MACE-MPA-0 (machine-learned potential) predicts that SrPbNb2O6 (No. 225) (remark: doubtful: the cell and its end members may not have kept one structure) has a ΔE_mix vs. Pm-3m PbNbO3 and Pm-3m SrNbO3 of -2.194 meV/atom.